LiCuS (space group F-43m) by SG4 → effective mass of electrons 0.19 m₀